Simulation summary

Within r2SCAN, Li2PtGa2 (R-3m, no. 166) is found to have an abs. cross section per particle volume (small sphere in water, 400–700 nm) of 24 μm²/μm³ and an abs. cross section per particle volume (small sphere in water, 700–1350 nm) of 5.5 μm²/μm³.
Within r2SCAN, Sr2RhAu3Ge4 (P-4m2, no. 115) is found to have an ε″ (interband, 3 eV) of 8.3 and an ε″ (interband, 5 eV) of 7.0.
Mn4Rh5Zn (P4/mmm, no. 123) was studied in r2SCAN, where its mean atoms-in-molecules (AIM) charge on Mn equals 0.82 e, its mean atoms-in-molecules (AIM) charge on Rh equals -0.74 e and its mean atoms-in-molecules (AIM) charge on Zn equals 0.42 e.
Within r2SCAN, Rh2CuInB (P4/mmm, no. 123) is found to have a reflectance at 450 nm of 45 %, a reflectance at 550 nm of 46 %, a reflectance at 633 nm of 43 % and a reflectance at 650 nm of 44 %.
La8As3PS4 (R-3m, no. 166) was studied in r²SCAN+rVV10, where its mean atomic volume equals 27.1 Å³ per atom.
CrSbSe3 (Pnma) was studied in r²SCAN+rVV10, where its pressure coefficient of the band gap dE_g/dP equals -17.3 meV/GPa, its calculated hydrostatic deformation potential of the gap (dE_g/dlnV) equals 0.69 eV, its calculated rate of change of the minimum vertical gap with the natural logarithm of volume equals 0.13 eV, its d ln M/d ln V equals 0.26 and its bulk modulus equals 39.8 GPa.
Within r²SCAN+U shifted to the HSE06 gap, Ti4Ge(PO4)6 (R3, no. 146) is found to have a long-wavelength refractive index of 1.84, an electronic contribution to the dielectric constant of 3.39, a n(589 nm) of 1.90, a long-wavelength birefringence of 0.009, a birefringence at 589 nm of 0.010 and a Vd of 22.
PtAu2Zn7 (P3m1) was studied in r2SCAN, where its DOS(EF) equals 0.26 per eV per atom.
Y3FeAl3Ge2 (P-62m) was studied in r2SCAN, where its 4d-projected electron count per Y site in the occupied bands equals 2.2, its centroid of the occupied Y 4d PDOS (EF = 0) equals -2.42 eV, its 3d-projected electron count per Fe site in the occupied bands equals 6.9, its centroid of the occupied Fe 3d PDOS (EF = 0) equals -1.94 eV, its 3p-projected electron count per Al site in the occupied bands equals 2.2 and its centroid of the occupied Al 3p PDOS (EF = 0) equals -3.15 eV.
TaNb6Ge (R-3m, no. 166) was studied in r2SCAN, where its mean atomic volume equals 17.6 Å³ per atom.
Within r²SCAN+rVV10, Y3Te2 (R-3m, no. 166) is found to have a N_4d(EF) of Y in states/(eV·Y atom) of 0.82, a N_5s(EF) of Te in states/(eV·Te atom) of 0.003 and a N_5p(EF) of Te in states/(eV·Te atom) of 0.064.
Within r²SCAN+rVV10, Rb2NaRhBr6 (P-3m1, no. 164) is found to have a mh* (ab plane) of 4.6 m_e and a hole effective mass along c of 5.6 m_e.
La2Cu3In (Fmmm, no. 69) was studied in r2SCAN, where its ε″ (interband, 0.5 eV) equals 102, its ε″ (interband, 0.75 eV) equals 59, its ε″ (interband, 1 eV) equals 36, its ε″ (interband, 1.25 eV) equals 25, its ε″ (interband, 1.5 eV) equals 20 and its ε″ (interband, 2 eV) equals 8.8.
Within r²SCAN+rVV10, NaInGa2Br8 (P-3) is found to have a valence-band separation Ev1 − Ev2 of 0.01 eV.
CrCoRu2 (P4/mmm) was studied in r2SCAN, where its λ_dip (reflectance) equals 480 nm and its reflectivity at the bottom of the spectral dip equals 64 %.
ZrMn6GaGe5 (P-6m2, no. 187) was studied in r2SCAN, where its mean atomic volume equals 14.2 Å³ per atom.
Sr2MnZrSe5 (Cmc21) was studied in r²SCAN+rVV10, where its K/G equals 1.80, its longitudinal sound velocity vL equals 3.82 km s⁻¹, its transverse speed of sound equals 2.16 km s⁻¹, its mean sound speed equals 2.40 km s⁻¹, its Debye temperature (ΘD) equals 242 K and its κ_min equals 0.52 W m-1 K-1.
Sr2PdTiO6 (Fm-3m, no. 225) was studied in HSE06, where its calculated band gap equals 2.40 eV.
Ta5W4Mo (P4/mmm, no. 123) was studied in r2SCAN, where its elastic constant C11 equals 375 GPa, its elastic constant C12 equals 196 GPa, its elastic constant C13 equals 191 GPa, its elastic constant C33 equals 369 GPa, its elastic constant C44 equals 62.7 GPa and its elastic constant C66 equals 62.8 GPa.
SrNi3Pd4O12 (Im-3, no. 204) was studied in r²SCAN+U, where its abs. cross section per particle volume (small sphere in water, 400–700 nm) equals 13 μm²/μm³ and its abs. cross section per particle volume (small sphere in water, 700–1350 nm) equals 4.3 μm²/μm³.
Within r²SCAN + spin-orbit coupling, Sn3Sb4 (P-43m, no. 215) is found to have a SOC-induced valence-band spin splitting of 34 meV and a conduction-band spin splitting of 6 meV.
C30H12F6N2O2S4 (P-1) was studied in HSE06, where its calculated min. direct gap equals 1.80 eV and its calculated band gap including spin-orbit coupling equals 1.74 eV.
Within r2SCAN, ScHf (P-6m2) is found to have a saturation magnetization of 0.054 T and a spin polarization at the Fermi level of -1 %.
ZnBrCl (Cmc21, no. 36) was studied in r²SCAN+rVV10, where its electron effective mass parallel to the layers equals 0.34 m_e, its density of states effective mass for electrons equals 0.35 m_e, its effective conduction band density of states (300 K) equals 5.3e+18 cm^-3, its gap to the next-higher conduction band equals 1.04 eV, its effective mass (holes) equals 1.8 m_e and its effective hole mass in the layer plane equals 1.5 m_e.